Formula	Symmetry	System	Theory	Remark	Change in work of separation per Se solute atom vs. the undoped crystal, without surface relaxation [eV]	Rigid-block cohesive strength estimated at the separation of maximum traction in r2SCAN [GPa]	Relative shift of the maximum traction from the pure-crystal value, estimated at the opening of maximum traction in r2SCAN [%]
cubic CoSi2	Fm-3m, #225	(111) cleavage through a layer of substitutional Se on Si sites, fluorite-type structure, 2.05 Se per nm² or 1 per 4 primitive cells of the plane, neutral cell, cut between atomic planes 1.53 Å apart, with Si outermost on both sides	PBEsol on rescaled r2SCAN geometries	not checked against measurements	-1.95	24.9	-14.5